DFT results

[r2SCAN with HSE06 band edges] Zr3In on amorphous ZrO2 (remark: a learned potential made the glass; doubtful): hole barrier = 4.20 eV
[r2SCAN+rVV10 with HSE06 band edges] ErAs (100) [Fm3̄m] contact to Ba₃MgNb₂O₉ (011̄1) [P3̄m1] (remark: this method failed a lab check: a barrier's change between two metals on one substrate; 4f levels left out): electron barrier = 0.28 eV, hole barrier = 3.98 eV
[HSE06+SOC] junction between AlₓGa₁₋ₓN (x = 0.3125) and AlN (substrate: Al₀.₃₁₂₅Ga₀.₆₈₇₅N(0001)): electron barrier from the first layer into the second = 1.022 eV, calculated first layer's gap = 3.878 eV, calculated second layer's gap = 5.252 eV
[r2SCAN+rVV10 with HSE06 band edges] TiAl (101) [P4/mmm] contact to Gd₂O₃ (110) [Ia3̄] (remark: this method failed a lab check: a barrier's change between two metals on one substrate; 4f levels left out): electron barrier = 1.46 eV, hole barrier = 3.93 eV
[r2SCAN+rVV10 with HSE06 band edges] MgGeO₃ (110) [C2/c]/RbLaS₂ (101̄1) [R3̄m] heterojunction: valence offset (film less substrate) = -2.04 eV, conduction offset (film less substrate) = -0.88 eV
[r2SCAN+rVV10 with HSE06 band edges] Pnma Ba3GeO(010) on I4/mmm Ba2ZrS4(001): valence offset (film less substrate) = 1.80 eV, conduction offset (film less substrate) = 1.02 eV
[r2SCAN+rVV10] ZrSi (010) [Cmcm]/Si₃Ge (110) [P4̄m2] [diamond structure (100)] junction: shortest distance across = 2.44 Å, interface dipole = -0.53 eV
[r2SCAN+rVV10] GaSb (110) [F4̄3m]/RbLaSe₂ (101̄4) [R3̄m] junction: work of separation = 0.42 J/m², shortest distance across = 2.52 Å, interface dipole = 1.00 eV
[r2SCAN+rVV10 with HSE06 band edges] WTe₂/PtTeSe vdW heterojunction (remark: this method failed a lab check: barrier for holes): hole barrier from the lower sheet into the upper = -0.666 eV
[r2SCAN+rVV10] Cr₂AlC (0001) [P6₃/mmc]/La₄Ti₃O₁₂ (0001) [R3̄] junction: shortest distance across = 2.02 Å, interface dipole = 2.57 eV
[r2SCAN+rVV10] MgPd (110) [Pm3̄m]/InVO₄ (001) [Cmcm] junction (remark: this method failed a lab check: work of separation): work of separation = 1.88 J/m²
[r²SCAN] B_Si at the ScSi(010)/Si(001) interface, 1.69×10¹⁴ per cm² (remark: another sort of site lies lower; a nearly equal site gives another shift; the Fermi level reaches a band edge; a lone dopant may differ; an idealized interface; this method failed its lab check): electron barrier = 0.06 eV, hole barrier = 0.72 eV
[r²SCAN] Ru alloyed with Sr (T = 400 K): free energy of segregation to grain boundaries = -0.928 eV, segregation energy at the deepest site = -2.445 eV, volume added per dissolved atom = 11.875 Å³
[HSE06+SOC] junction between AlₓGa₁₋ₓSb (x = 0.75) and InₓAl₁₋ₓSb (x = 0.5625) (substrate: InAs₀.₆₂₅Sb₀.₃₇₅(001)): electron barrier from the first layer into the second = -0.140 eV, hole barrier from the first layer into the second = -0.156 eV, calculated first layer's gap = 1.223 eV, calculated second layer's gap = 0.927 eV
[HSE06+SOC] junction between In₀.₅₆₂₅Al₀.₄₃₇₅As₀.₇₅P₀.₂₅ and InAs₁₋ₓPₓ (x = 0.8125) (substrate: InP(001)): electron barrier from the first layer into the second = -0.330 eV, hole barrier from the first layer into the second = 0.016 eV, calculated first layer's gap = 1.480 eV, calculated second layer's gap = 1.166 eV
[r2SCAN+rVV10 with HSE06 band edges] I4/mmm Sr2TiO4(001) on P63/mmc WSe2(0001): valence offset (film less substrate) = -0.26 eV, conduction offset (film less substrate) = 1.86 eV
[r2SCAN+rVV10 with HSE06 band edges] YCuS₂ (100) [Pnma]/InGaN₂ (010) [Pmc2₁] [wurtzite (10-10)] heterojunction: valence offset (film less substrate) = 0.66 eV, conduction offset (film less substrate) = 1.72 eV
[r2SCAN+rVV10 with dielectric-dependent hybrid r2SCAN band edges] AlInP₂ (100) [P4̄m2] [zincblende (110)]/AlGaAs₂ (100) [P4̄m2] [zincblende (110)] heterojunction (remark: not checked against measurements): valence offset (film less substrate) = -0.42 eV, conduction offset (film less substrate) = 0.10 eV
[r2SCAN+rVV10] I4/mcm Ta2Ni(110) on P63/mmc LaSeF(0001) (remark: this method failed a lab check: work of separation): work of separation = 1.82 J/m²
[r2SCAN+rVV10 with HSE06 band edges] Ag₂ZnSiS₄ (010) [Pc]/AlP (111)A [F4̄3m] heterojunction: valence offset (film less substrate) = -0.44 eV, conduction offset (film less substrate) = 0.28 eV
[r2SCAN+rVV10] I41/amd LuVO4(100) on P42/nmc HfO2(101): work of separation = 1.42 J/m², shortest distance across = 2.08 Å, interface dipole = 0.59 eV
[r²SCAN] a-Si₀.₉Lu₀.₁O₁.₉₅/GaN stack (remark: a learned potential made the glass): insulator density = 2.754 g/cm³, insulator's optical permittivity = 2.205
[r2SCAN+rVV10 with HSE06 band edges] Sb (0001) bonded to ZrO₂ (001) (tetragonal zirconia structure): electron barrier = 1.19 eV
[r2SCAN+rVV10] MgGeAs₂ (110) [I4̄2d]/AgGaSe₂ (110) [I4̄2d] junction: work of separation = 1.28 J/m², shortest distance across = 2.40 Å, interface dipole = -0.25 eV